Relaxed structures from a DFT study of Cl substituting for Al at the coincidence interface of Al3Sc(111) with N-terminated wurtzite AlN(000-1)

They can include metastable forms and reference structures, such as a clean host or a free molecule. Learned potentials proposed many of the starting structures, and made any amorphous part.

A slab (Al132ClN52Sc27, net moment 6.4 μB), relaxed in r2SCAN with the first 42 atoms held:
212
Lattice="11.5584 0 0 -5.7792 10.0099 0 0 0 37.7" pbc="T T F"
N 8.093 0.797 13.529
N -0.288 1.554 13.53
Al 9.463 2.091 13.466
N 9.018 3.924 13.533
N 5.02 0.044 13.587
N 2.839 2.342 13.647
N 5.932 3.157 13.574
N 0.586 4.606 13.583
N 3.678 5.422 13.57
N 6.767 6.238 13.65
N -1.651 6.96 13.588
N 1.432 7.695 13.643
N 4.521 8.515 13.576
N -3.883 9.276 13.588
Al 3.24 0.523 14.183
Al 6.345 1.363 14.18
Al 1.031 2.829 14.208
Al 4.173 3.673 14.19
Al 7.252 4.425 14.202
Al -1.172 5.153 14.186
Al 1.919 5.875 14.188
Al 4.947 6.727 14.184
Al -3.413 7.491 14.183
Al -0.34 8.261 14.179
Al 2.761 9.023 14.195
Al 5.872 9.765 14.184
Al -2.12 7.066 16.731
Al -3.563 9.593 16.725
Al -0.656 9.577 16.728
Al 6.552 2.018 16.8
Al 0.74 2.106 16.828
Sc 3.612 2.074 16.824
Al 5.075 4.538 16.765
Al 7.989 4.525 16.83
Al -0.712 4.599 16.801
Al 2.209 4.629 16.763
Sc 6.587 7.032 16.822
Sc 0.801 7.121 16.827
Al 3.72 7.064 16.758
Al 2.271 9.589 16.826
Al 5.16 9.605 16.795
Sc 9.444 2.069 16.915
N 3.24 0.551 6.541
N 4.124 3.631 6.534
N 1.892 5.927 6.539
N 5.008 6.716 6.5
N -3.433 7.481 6.542
N -0.328 8.248 6.52
N 6.351 1.312 6.553
N 0.997 2.846 6.591
N 7.237 4.399 6.554
N -1.213 5.17 6.565
N 2.786 9.017 6.559
N 5.895 9.795 6.617
Al 5.07 0.016 6.835
N 9.462 2.089 6.815
Al 0.519 4.604 6.849
Al -1.601 6.952 6.842
Al 4.616 8.488 6.845
Al 8.087 0.833 6.873
Al -0.296 1.562 6.859
Al 2.733 2.362 6.863
Al 5.918 3.053 6.857
Al 9.06 3.909 6.875
Al 3.721 5.473 6.853
Al 6.728 6.217 6.851
Al 1.393 7.744 6.859
Al -3.929 9.295 6.878
N 4.982 0.037 8.81
Al 9.452 2.083 8.833
N 2.843 2.329 8.798
N 5.895 3.166 8.797
N 0.59 4.684 8.816
N 3.657 5.402 8.799
N 6.806 6.215 8.793
N -1.682 6.985 8.814
N 1.465 7.715 8.797
N 4.523 8.494 8.816
N -3.842 9.263 8.815
N 8.104 0.757 8.889
N 8.976 3.917 8.888
N -0.308 1.581 8.968
Al 6.318 1.326 9.183
Al 1.042 2.875 9.185
Al -1.202 5.192 9.195
Al 5 6.709 9.203
Al -0.334 8.254 9.205
Al 5.893 9.766 9.171
Al 3.244 0.541 9.296
Al 4.126 3.63 9.287
Al 7.218 4.434 9.29
Al 1.899 5.936 9.292
Al -3.424 7.479 9.295
Al 2.779 8.988 9.296
N 6.309 1.343 11.149
N 3.227 0.55 11.217
N 1.07 2.87 11.162
N 4.128 3.632 11.203
N 7.208 4.443 11.202
N -1.182 5.19 11.159
N 1.904 5.939 11.21
N 5.007 6.704 11.169
N -3.436 7.474 11.218
N -0.317 8.253 11.179
N 2.762 8.981 11.209
N 5.909 9.738 11.15
Al 8.073 0.78 11.544
Al -0.274 1.557 11.457
N 9.448 2.096 11.456
Al 5.014 0.04 11.64
Al 9.009 3.948 11.551
Al 0.578 4.636 11.643
Al -1.644 6.965 11.643
Al 4.556 8.501 11.639
Al 2.809 2.349 11.678
Al 5.908 3.131 11.657
Al 3.682 5.429 11.652
Al 6.768 6.224 11.681
Al 1.436 7.714 11.679
Al -3.891 9.273 11.657
Sc 0.804 0.429 19.224
Al 3.675 0.388 19.168
Sc 6.567 0.367 19.218
Al 9.47 0.383 19.203
Al -0.662 2.932 19.206
Al 2.206 2.933 19.17
Al 5.119 2.895 19.151
Al 7.975 2.897 19.205
Sc -2.148 5.419 19.226
Al 0.765 5.407 19.15
Sc 3.67 5.409 19.226
Al 6.543 5.382 19.172
Al -3.549 7.925 19.169
Al -0.684 7.911 19.167
Al 2.255 7.909 19.17
Al 5.121 7.923 19.15
Al 5.112 1.233 21.548
Sc -2.111 8.742 21.544
Al -0.654 1.238 21.571
Al 2.223 1.241 21.561
Al 8.005 1.232 21.565
Al -2.115 3.748 21.573
Al 3.665 3.745 21.559
Sc 6.547 3.736 21.554
Sc 0.782 3.752 21.551
Al -3.561 6.239 21.565
Al -0.672 6.243 21.556
Al 2.233 6.24 21.559
Al 5.114 6.237 21.567
Al -4.994 8.749 21.562
Al 0.784 8.738 21.55
Sc 3.68 8.737 21.551
Al 0.779 2.071 23.93
Sc 3.667 2.077 23.918
Al 6.563 2.088 23.919
Sc 9.457 2.073 23.938
Al -0.662 4.569 23.939
Al 2.229 4.576 23.928
Al 5.109 4.574 23.933
Al 8.006 4.57 23.935
Al -2.11 7.067 23.918
Sc 0.785 7.071 23.913
Al 3.674 7.069 23.929
Sc 6.557 7.072 23.94
Al -3.558 9.58 23.916
Al -0.661 9.583 23.893
Al 2.239 9.575 23.914
Al 5.119 9.581 23.93
Al 3.681 0.405 26.25
Sc 6.575 0.423 26.201
Al -0.648 7.922 26.246
Sc 0.785 0.396 26.302
Al 9.456 0.421 26.328
Al -0.683 2.894 26.338
Al 2.225 2.895 26.307
Al 5.109 2.909 26.298
Al 8.007 2.907 26.326
Sc -2.101 5.403 26.303
Al 0.785 5.41 26.297
Sc 3.661 5.404 26.322
Al 6.56 5.382 26.308
Al -3.554 7.898 26.287
Al 2.223 7.911 26.282
Al 5.109 7.907 26.308
Al 0.801 8.822 28.519
Al 5.172 1.229 28.55
Sc 0.768 3.723 28.638
Al -0.611 6.336 28.643
Sc -2.081 8.756 28.587
Al 2.277 1.2 28.693
Sc 6.526 3.741 28.731
Al -3.531 6.193 28.674
Al 5.073 6.197 28.707
Al -4.985 8.725 28.665
Sc 3.658 8.723 28.657
Al 8.027 1.273 28.752
Al 3.657 3.73 28.776
Al 2.201 6.243 28.772
Al -0.684 1.226 28.87
Al -2.1 3.73 28.858
Al -2.148 6.948 30.92
Al 1.052 1.943 31.043
Al -0.388 4.938 30.995
Sc 6.568 6.928 30.998
Sc 0.725 7.695 31.048
Al -3.623 9.461 31.029
Al 5.27 9.506 30.981
Sc 4.079 1.737 31.058
Al 4.912 4.582 31.144
Al 3.665 6.986 31.053
Al 2.247 4.523 31.168
Cl -0.052 9.929 32.15

A slab (Al132ClN52Sc27, net moment 6.4 μB), relaxed in r2SCAN with the first 42 atoms held:
212
Lattice="11.5584 0 0 -5.7792 10.0099 0 0 0 37.7" pbc="T T F"
N 8.093 0.797 13.529
N -0.288 1.554 13.53
Al 9.463 2.091 13.466
N 9.018 3.924 13.533
N 5.02 0.044 13.587
N 2.839 2.342 13.647
N 5.932 3.157 13.574
N 0.586 4.606 13.583
N 3.678 5.422 13.57
N 6.767 6.238 13.65
N -1.651 6.96 13.588
N 1.432 7.695 13.643
N 4.521 8.515 13.576
N -3.883 9.276 13.588
Al 3.24 0.523 14.183
Al 6.345 1.363 14.18
Al 1.031 2.829 14.208
Al 4.173 3.673 14.19
Al 7.252 4.425 14.202
Al -1.172 5.153 14.186
Al 1.919 5.875 14.188
Al 4.947 6.727 14.184
Al -3.413 7.491 14.183
Al -0.34 8.261 14.179
Al 2.761 9.023 14.195
Al 5.872 9.765 14.184
Al -2.12 7.066 16.731
Al -3.563 9.593 16.725
Al -0.656 9.577 16.728
Al 6.552 2.018 16.8
Al 0.74 2.106 16.828
Sc 3.612 2.074 16.824
Al 5.075 4.538 16.765
Al 7.989 4.525 16.83
Al -0.712 4.599 16.801
Al 2.209 4.629 16.763
Sc 6.587 7.032 16.822
Sc 0.801 7.121 16.827
Al 3.72 7.064 16.758
Al 2.271 9.589 16.826
Al 5.16 9.605 16.795
Sc 9.444 2.069 16.915
N 3.24 0.551 6.542
N 4.124 3.631 6.534
N 1.892 5.927 6.54
N 5.008 6.716 6.501
N -3.433 7.481 6.542
N -0.328 8.248 6.52
N 6.351 1.312 6.553
N 0.997 2.846 6.591
N 7.237 4.399 6.554
N -1.214 5.17 6.565
N 2.786 9.017 6.56
N 5.895 9.795 6.616
Al 5.07 0.016 6.836
N 9.461 2.09 6.814
Al 0.518 4.604 6.849
Al -1.601 6.952 6.843
Al 4.616 8.488 6.845
Al 8.087 0.833 6.873
Al -0.296 1.562 6.86
Al 2.733 2.363 6.863
Al 5.918 3.053 6.857
Al 9.06 3.909 6.875
Al 3.721 5.473 6.853
Al 6.728 6.217 6.851
Al 1.393 7.744 6.859
Al -3.929 9.295 6.878
N 4.981 0.037 8.81
Al 9.452 2.083 8.833
N 2.843 2.329 8.798
N 5.895 3.166 8.797
N 0.59 4.684 8.816
N 3.657 5.402 8.8
N 6.806 6.215 8.793
N -1.682 6.985 8.814
N 1.465 7.715 8.797
N 4.523 8.494 8.816
N -3.842 9.263 8.815
N 8.104 0.757 8.889
N 8.976 3.917 8.888
N -0.308 1.581 8.966
Al 6.318 1.326 9.183
Al 1.042 2.874 9.185
Al -1.202 5.192 9.195
Al 5 6.709 9.203
Al -0.334 8.254 9.205
Al 5.893 9.766 9.172
Al 3.244 0.541 9.296
Al 4.126 3.63 9.287
Al 7.218 4.434 9.29
Al 1.899 5.936 9.291
Al -3.424 7.479 9.295
Al 2.779 8.988 9.296
N 6.309 1.343 11.149
N 3.227 0.55 11.217
N 1.07 2.87 11.162
N 4.128 3.632 11.204
N 7.208 4.443 11.202
N -1.182 5.19 11.159
N 1.904 5.94 11.21
N 5.007 6.704 11.169
N -3.436 7.474 11.218
N -0.318 8.253 11.18
N 2.762 8.981 11.209
N 5.908 9.738 11.151
Al 8.073 0.78 11.544
Al -0.274 1.557 11.458
N 9.448 2.096 11.456
Al 5.014 0.041 11.64
Al 9.009 3.947 11.551
Al 0.578 4.636 11.643
Al -1.644 6.965 11.643
Al 4.556 8.501 11.639
Al 2.809 2.349 11.678
Al 5.908 3.131 11.656
Al 3.682 5.429 11.652
Al 6.768 6.224 11.681
Al 1.436 7.714 11.678
Al -3.891 9.273 11.657
Sc 0.806 0.428 19.222
Al 3.675 0.389 19.169
Sc 6.567 0.367 19.219
Al 9.471 0.384 19.204
Al -0.662 2.931 19.207
Al 2.207 2.933 19.172
Al 5.118 2.895 19.152
Al 7.974 2.897 19.205
Sc -2.147 5.419 19.224
Al 0.766 5.408 19.151
Sc 3.669 5.41 19.223
Al 6.543 5.382 19.173
Al -3.548 7.926 19.17
Al -0.683 7.911 19.167
Al 2.255 7.909 19.17
Al 5.121 7.924 19.151
Sc -2.108 8.744 21.55
Al -0.652 1.238 21.572
Al 2.223 1.241 21.56
Al 5.112 1.232 21.55
Al 8.005 1.233 21.566
Al -2.115 3.746 21.57
Al 3.666 3.743 21.555
Sc 6.548 3.732 21.559
Sc 0.782 3.752 21.553
Al -3.561 6.24 21.562
Al -0.672 6.243 21.552
Al 2.232 6.242 21.555
Al 5.119 6.24 21.559
Al 0.784 8.741 21.552
Sc 3.677 8.739 21.554
Al -4.994 8.751 21.559
Al 0.777 2.068 23.927
Sc 3.666 2.073 23.919
Al 6.562 2.085 23.937
Sc 9.452 2.074 23.944
Al -0.667 4.569 23.93
Al 2.226 4.573 23.922
Al 5.114 4.575 23.92
Al 8 4.571 23.93
Al -2.114 7.07 23.913
Sc 0.783 7.076 23.91
Al 3.679 7.072 23.913
Sc 6.561 7.076 23.939
Al -3.564 9.582 23.913
Al -0.661 9.586 23.91
Al 2.229 9.587 23.923
Al 5.123 9.586 23.922
Al -0.673 7.916 26.249
Sc 0.781 0.397 26.298
Al 3.664 0.399 26.265
Sc 6.565 0.421 26.253
Al 9.46 0.42 26.325
Al -0.684 2.892 26.338
Al 2.239 2.89 26.307
Al 5.126 2.937 26.284
Sc -2.105 5.402 26.277
Al 0.778 5.407 26.274
Sc 3.667 5.418 26.269
Al 6.569 5.376 26.306
Al -3.549 7.903 26.309
Al 2.243 7.923 26.252
Al 5.128 7.911 26.312
Al 7.997 2.919 26.351
Al 5.017 1.333 28.507
Al 0.792 8.653 28.465
Sc 0.782 3.733 28.629
Al -3.53 6.205 28.647
Al 5.109 6.243 28.622
Al -0.654 6.255 28.621
Al 2.221 6.254 28.629
Al 2.229 1.214 28.721
Al 8.114 1.332 28.708
Al 3.652 3.799 28.661
Al -4.96 8.705 28.69
Sc -2.036 8.776 28.657
Sc 3.646 8.76 28.652
Al -2.091 3.743 28.814
Al -0.654 1.206 28.861
Sc 6.516 3.747 28.916
Al 6.354 0.267 30.517
Al 3.713 6.969 30.938
Sc 0.811 7.254 30.915
Sc 3.952 2.183 30.964
Al -0.512 4.71 30.992
Sc 6.564 6.613 31.029
Al -2.145 6.898 30.95
Al 5.311 9.359 30.992
Al 0.991 1.989 31.071
Al 2.222 4.602 31.125
Al -3.588 9.463 31.096
Cl 6.157 4.009 31.543

A slab (Al132ClN52Sc27, net moment 5.4 μB), relaxed in r2SCAN with the first 42 atoms held:
212
Lattice="11.5584 0 0 -5.7792 10.0099 0 0 0 37.7" pbc="T T F"
N 8.093 0.797 13.529
N -0.288 1.554 13.53
Al 9.463 2.091 13.466
N 9.018 3.924 13.533
N 5.02 0.044 13.587
N 2.839 2.342 13.647
N 5.932 3.157 13.574
N 0.586 4.606 13.583
N 3.678 5.422 13.57
N 6.767 6.238 13.65
N -1.651 6.96 13.588
N 1.432 7.695 13.643
N 4.521 8.515 13.576
N -3.883 9.276 13.588
Al 3.24 0.523 14.183
Al 6.345 1.363 14.18
Al 1.031 2.829 14.208
Al 4.173 3.673 14.19
Al 7.252 4.425 14.202
Al -1.172 5.153 14.186
Al 1.919 5.875 14.188
Al 4.947 6.727 14.184
Al -3.413 7.491 14.183
Al -0.34 8.261 14.179
Al 2.761 9.023 14.195
Al 5.872 9.765 14.184
Al -2.12 7.066 16.731
Al -3.563 9.593 16.725
Al -0.656 9.577 16.728
Al 6.552 2.018 16.8
Al 0.74 2.106 16.828
Sc 3.612 2.074 16.824
Al 5.075 4.538 16.765
Al 7.989 4.525 16.83
Al -0.712 4.599 16.801
Al 2.209 4.629 16.763
Sc 6.587 7.032 16.822
Sc 0.801 7.121 16.827
Al 3.72 7.064 16.758
Al 2.271 9.589 16.826
Al 5.16 9.605 16.795
Sc 9.444 2.069 16.915
Cl 6.358 1.302 4.593
N 6.345 1.319 6.397
N 3.235 0.55 6.526
N 4.135 3.635 6.511
N 1.899 5.936 6.541
N 5.017 6.715 6.543
N -3.423 7.483 6.542
N -0.319 8.24 6.529
N 1.016 2.853 6.553
N 7.248 4.396 6.601
N -1.221 5.162 6.616
N 2.785 9.021 6.566
N 5.894 9.792 6.553
N 9.456 2.095 6.81
Al 2.846 2.392 6.844
Al 5.889 3.186 6.847
Al 1.443 7.787 6.835
Al 4.55 8.564 6.844
Al 8.159 0.767 6.871
Al -0.328 1.527 6.869
Al 9.004 3.918 6.86
Al 0.51 4.665 6.873
Al 3.696 5.37 6.859
Al 6.814 6.146 6.869
Al -1.596 6.949 6.852
Al -3.939 9.293 6.859
Al -0.762 9.975 6.853
N 5.011 0.068 8.781
Al 9.45 2.091 8.831
N 2.786 2.314 8.785
N 5.901 3.082 8.799
N 0.625 4.635 8.807
N 3.686 5.446 8.805
N 6.775 6.246 8.803
N -1.686 6.988 8.822
N 1.443 7.684 8.806
N 4.567 8.479 8.814
N -3.833 9.265 8.8
N 8.065 0.787 8.863
N -0.281 1.584 8.886
N 9.01 3.899 8.967
Al 4.13 3.618 9.193
Al 7.214 4.409 9.179
Al -1.191 5.184 9.172
Al -0.328 8.251 9.197
Al 2.773 8.984 9.187
Al 5.915 9.765 9.184
Al 3.244 0.545 9.284
Al 6.323 1.332 9.312
Al 1.043 2.853 9.291
Al 1.915 5.934 9.292
Al 5.009 6.722 9.294
Al -3.43 7.482 9.297
N 5.914 9.749 11.15
N 3.236 0.547 11.207
N 6.314 1.331 11.207
N 1.062 2.857 11.203
N 4.123 3.628 11.163
N 7.199 4.442 11.16
N -1.161 5.196 11.152
N 1.906 5.929 11.209
N 5.008 6.707 11.212
N -3.434 7.475 11.219
N -0.319 8.261 11.175
N 2.769 8.981 11.161
Al -0.267 1.545 11.547
N 9.463 2.075 11.454
Al 9.009 3.936 11.46
Al 8.087 0.761 11.557
Al 5.906 3.145 11.643
Al 3.682 5.416 11.65
Al -1.639 6.962 11.636
Al 4.549 8.508 11.636
Al 5.012 0.031 11.665
Al 2.826 2.348 11.679
Al 0.576 4.642 11.661
Al 6.778 6.209 11.678
Al 1.443 7.718 11.652
Al -3.884 9.27 11.659
Al 0.766 5.408 19.15
Sc 0.806 0.428 19.223
Al 3.676 0.388 19.169
Sc 6.567 0.367 19.22
Al 9.47 0.383 19.202
Al -0.662 2.932 19.203
Al 2.207 2.934 19.169
Al 5.12 2.894 19.151
Al 7.974 2.896 19.204
Sc -2.147 5.419 19.224
Sc 3.67 5.41 19.226
Al 6.544 5.382 19.173
Al -3.548 7.925 19.17
Al -0.683 7.912 19.168
Al 2.255 7.909 19.171
Al 5.122 7.923 19.151
Sc 0.782 3.752 21.545
Sc -2.108 8.743 21.55
Al -0.654 1.238 21.566
Al 2.228 1.241 21.56
Al 5.115 1.23 21.553
Al 8.002 1.23 21.566
Al -2.115 3.747 21.569
Al 3.667 3.743 21.558
Sc 6.548 3.735 21.557
Al -3.559 6.241 21.561
Al -0.67 6.245 21.556
Al 2.232 6.242 21.558
Al 5.115 6.237 21.564
Al -4.992 8.748 21.559
Al 0.783 8.741 21.557
Sc 3.679 8.738 21.552
Al 0.781 2.071 23.917
Sc 3.672 2.071 23.922
Al 6.563 2.078 23.932
Sc 9.453 2.072 23.927
Al -0.664 4.572 23.928
Al 2.229 4.575 23.916
Al 5.114 4.571 23.929
Al 8.006 4.571 23.932
Al -2.107 7.075 23.927
Sc 0.781 7.077 23.918
Al 3.674 7.074 23.923
Sc 6.564 7.073 23.931
Al -3.548 9.579 23.921
Al -0.661 9.582 23.919
Al 2.229 9.58 23.924
Al 5.12 9.582 23.921
Sc 0.783 0.398 26.277
Al 3.683 0.401 26.293
Sc 6.569 0.413 26.259
Al 9.452 0.424 26.31
Al -0.68 2.893 26.304
Al 2.225 2.897 26.277
Al 5.112 2.898 26.314
Al 8.004 2.904 26.322
Sc -2.105 5.4 26.289
Al 0.783 5.406 26.266
Sc 3.671 5.409 26.291
Al 6.565 5.388 26.299
Al -3.543 7.907 26.303
Al -0.657 7.924 26.292
Al 2.213 7.914 26.289
Al 5.124 7.908 26.291
Sc 0.792 3.741 28.592
Al -0.64 6.255 28.632
Sc 3.664 8.738 28.619
Al 2.202 1.216 28.679
Al 5.172 1.23 28.677
Al 8.035 1.28 28.741
Sc 6.537 3.743 28.73
Al 3.667 3.771 28.687
Al -3.547 6.211 28.662
Al 2.239 6.245 28.666
Al 5.106 6.227 28.673
Al -4.984 8.751 28.655
Sc -2.083 8.757 28.697
Al 0.799 8.811 28.661
Al -0.689 1.233 28.767
Al -2.102 3.703 28.789
Al -2.125 6.763 30.93
Al 5.214 9.563 30.949
Sc 3.711 2.052 30.96
Al -0.502 4.582 31.04
Al 3.686 7.021 30.998
Sc 6.569 7.004 30.989
Sc 0.776 7.137 30.951
Al 0.776 2.043 31.056
Al 2.213 4.579 31.138
Al 4.914 4.64 31.104
Al -3.683 9.62 31.075

A slab (Al132ClN52Sc27, net moment 7.3 μB), relaxed in r2SCAN with the first 42 atoms held:
212
Lattice="11.5584 0 0 -5.7792 10.0099 0 0 0 37.7" pbc="T T F"
N 8.093 0.797 13.529
N -0.288 1.554 13.53
Al 9.463 2.091 13.466
N 9.018 3.924 13.533
N 5.02 0.044 13.587
N 2.839 2.342 13.647
N 5.932 3.157 13.574
N 0.586 4.606 13.583
N 3.678 5.422 13.57
N 6.767 6.238 13.65
N -1.651 6.96 13.588
N 1.432 7.695 13.643
N 4.521 8.515 13.576
N -3.883 9.276 13.588
Al 3.24 0.523 14.183
Al 6.345 1.363 14.18
Al 1.031 2.829 14.208
Al 4.173 3.673 14.19
Al 7.252 4.425 14.202
Al -1.172 5.153 14.186
Al 1.919 5.875 14.188
Al 4.947 6.727 14.184
Al -3.413 7.491 14.183
Al -0.34 8.261 14.179
Al 2.761 9.023 14.195
Al 5.872 9.765 14.184
Al -2.12 7.066 16.731
Al -3.563 9.593 16.725
Al -0.656 9.577 16.728
Al 6.552 2.018 16.8
Al 0.74 2.106 16.828
Sc 3.612 2.074 16.824
Al 5.075 4.538 16.765
Al 7.989 4.525 16.83
Al -0.712 4.599 16.801
Al 2.209 4.629 16.763
Sc 6.587 7.032 16.822
Sc 0.801 7.121 16.827
Al 3.72 7.064 16.758
Al 2.271 9.589 16.826
Al 5.16 9.605 16.795
Sc 9.444 2.069 16.915
Cl -0.921 9.931 3.974
Al 5.023 0.057 6.144
N 3.229 0.555 6.518
N 4.114 3.63 6.536
N -1.222 5.171 6.547
N 1.883 5.929 6.54
N 4.997 6.717 6.505
N -3.447 7.485 6.541
N -0.335 8.255 6.521
N 6.342 1.312 6.551
N 7.23 4.4 6.558
N 2.783 9.021 6.557
N 0.986 2.843 6.703
N 5.885 9.802 6.738
N 9.456 2.091 6.838
Al 6.718 6.214 6.849
Al 8.099 0.816 6.894
Al -0.313 1.567 6.885
Al 2.736 2.353 6.876
Al 5.905 3.079 6.875
Al 9.051 3.915 6.874
Al 0.505 4.616 6.859
Al 3.712 5.47 6.855
Al -1.648 6.921 6.863
Al 1.44 7.743 6.88
Al 4.596 8.485 6.857
Al -3.918 9.303 6.89
N 2.857 2.326 8.805
N 5.897 3.152 8.801
N 0.581 4.709 8.82
N 3.651 5.398 8.803
N 6.801 6.219 8.794
N -1.672 7 8.804
N 1.435 7.72 8.796
N 4.494 8.476 8.828
N -3.831 9.255 8.82
N 5.003 0.02 8.91
N 8.084 0.764 8.883
Al 9.428 2.099 8.862
N 8.972 3.933 8.889
N -0.34 1.59 9.075
Al 1.048 2.89 9.124
Al 5.888 9.749 9.106
Al 6.305 1.316 9.209
Al -1.204 5.199 9.206
Al 4.993 6.704 9.213
Al 3.253 0.535 9.277
Al 4.124 3.625 9.295
Al 7.214 4.437 9.288
Al 1.895 5.939 9.298
Al -3.426 7.482 9.302
Al -0.339 8.26 9.265
Al 2.761 8.993 9.295
N 1.075 2.885 11.139
N 5.904 9.723 11.127
N 3.218 0.551 11.216
N 6.308 1.347 11.168
N 4.128 3.633 11.207
N 7.201 4.446 11.201
N -1.188 5.193 11.162
N 1.904 5.945 11.212
N 5.003 6.702 11.174
N -3.435 7.472 11.22
N -0.321 8.243 11.211
N 2.752 8.985 11.207
Al -0.294 1.563 11.272
N 9.428 2.101 11.443
Al 5.004 0.044 11.633
Al 8.065 0.78 11.561
Al 9.001 3.951 11.556
Al 0.577 4.632 11.639
Al 4.555 8.506 11.63
Al -3.903 9.278 11.648
Al 2.797 2.35 11.668
Al 5.905 3.134 11.662
Al 3.68 5.428 11.654
Al 6.764 6.226 11.682
Al -1.651 6.961 11.66
Al 1.437 7.713 11.693
Al 0.765 5.407 19.15
Al 5.12 7.924 19.15
Sc 0.804 0.43 19.223
Al 3.675 0.388 19.169
Sc 6.566 0.367 19.22
Al 9.469 0.383 19.203
Al -0.663 2.932 19.205
Al 2.205 2.934 19.17
Al 5.118 2.895 19.152
Al 7.972 2.897 19.204
Sc -2.148 5.419 19.225
Sc 3.668 5.409 19.227
Al 6.542 5.383 19.173
Al -3.549 7.926 19.17
Al -0.684 7.912 19.168
Al 2.255 7.91 19.171
Sc 0.78 3.753 21.547
Al -0.656 1.239 21.566
Al 2.226 1.242 21.56
Al 5.113 1.231 21.554
Al 8.001 1.231 21.566
Al -2.116 3.748 21.569
Al 3.665 3.743 21.559
Sc 6.546 3.736 21.556
Al -3.561 6.242 21.562
Al -0.672 6.246 21.556
Al 2.231 6.242 21.559
Al 5.114 6.238 21.564
Al -4.994 8.749 21.559
Sc -2.11 8.743 21.55
Al 0.782 8.741 21.557
Sc 3.677 8.738 21.553
Al 0.779 2.072 23.918
Sc 3.67 2.071 23.922
Al 6.561 2.079 23.933
Sc 9.451 2.073 23.927
Al -0.665 4.572 23.928
Al 2.228 4.576 23.917
Al 5.112 4.571 23.929
Al 8.004 4.571 23.932
Al -2.108 7.075 23.927
Sc 0.779 7.077 23.918
Al 3.672 7.074 23.924
Sc 6.562 7.074 23.931
Al -3.55 9.579 23.921
Al -0.663 9.583 23.919
Al 2.227 9.581 23.924
Al 5.118 9.582 23.922
Sc 0.781 0.398 26.277
Al 3.681 0.402 26.294
Sc 6.567 0.413 26.259
Al 9.45 0.424 26.31
Al -0.682 2.894 26.305
Al 2.224 2.898 26.277
Al 5.11 2.899 26.315
Al 8.002 2.904 26.323
Sc -2.107 5.401 26.29
Al 0.781 5.406 26.267
Sc 3.67 5.409 26.292
Al 6.564 5.389 26.299
Al -3.545 7.908 26.303
Al -0.658 7.925 26.292
Al 2.212 7.915 26.29
Al 5.122 7.909 26.291
Sc 0.79 3.742 28.593
Al -0.642 6.256 28.633
Sc 3.663 8.739 28.62
Al 2.201 1.217 28.679
Al 5.17 1.231 28.678
Al 8.033 1.28 28.741
Sc 6.536 3.744 28.731
Al 3.665 3.771 28.688
Al -3.549 6.212 28.663
Al 2.237 6.245 28.667
Al 5.105 6.228 28.674
Al -4.986 8.752 28.656
Sc -2.085 8.758 28.696
Al 0.797 8.812 28.662
Al -0.691 1.233 28.768
Al -2.104 3.704 28.789
Al -2.127 6.767 30.931
Sc 3.709 2.052 30.96
Al -0.504 4.585 31.04
Al 3.685 7.022 30.998
Sc 6.567 7.004 30.99
Sc 0.775 7.139 30.951
Al 5.213 9.564 30.95
Al 0.775 2.043 31.056
Al 2.211 4.58 31.139
Al 4.912 4.641 31.105
Al -3.684 9.619 31.075
